First-principles data

| Crystal | Space group | Case | measured | Functional | Remark | Result |
|---|---|---|---|---|---|---|
| BaRh2Ge2As4 | P-1 | - | - | r²SCAN | - | total magnetic moment per atom 0.00 μB per atom |
| CoPdZrO₆ | #13 | - | - | r2SCAN+U | - | largest atom-resolved magnetic moment 0.99 Bohr magnetons; μ_0M_s 0.00 T; energy of the lowest non-ferromagnetic order relative to the ferromagnetic state -8 meV per magnetic atom |
| Mn2C | Pnnm | double counting: fixed, bands: r2scan, kelvin: 600 | - | r2SCAN+DMFT at 600 K with a fixed double counting | - | spectral weight on magnetic ions normalised to the total at the poorer edge of the DMFT energy gap, assigned 0 if there is no gap or a broad band sets it 0.00 % |
| rock salt lithium chloride | - | - | band gap = 9.4 eV (NaCl structure) | r2SCAN0 | - | theoretical electronic band gap 9.11 eV |
| Ga2MoSe6 | P1 | - | - | r2SCAN+rVV10 | - | total magnetic moment per atom 0.00 μB per atom |
| CoAl2Se4 | Pna21 | - | - | r2SCAN+rVV10 | - | atomic volume 23.5 Å³ per atom |
| Mg₂Ni₅Mn₄Al₂Ge₅O₂₄ | #1 | - | - | r²SCAN | - | formation energy -2.01 eV atom⁻¹ |
| BiIn₂O₅ | #1 | - | - | r2SCAN+rVV10 | - | atomic volume 13.5 Å³ per atom |
| Ru₂WO₆ | #14 | - | - | r²SCAN | - | total magnetic moment per atom 0.11 μB per atom |
| In₅BiSe | #143 | - | - | r2SCAN+rVV10 | - | atomic volume 28.6 Å³ per atom |
| Co₅Cu₃Be₈ | #221 | - | - | GGA-PBEsol | - | modulus of elasticity in shear 120 GPa; E-modulus 297 GPa |
| Co₅Al₂Te₃ | #164 | - | - | r2SCAN+rVV10 | the magnetic order is undecided | total magnetic moment per atom 0.00 μB per atom |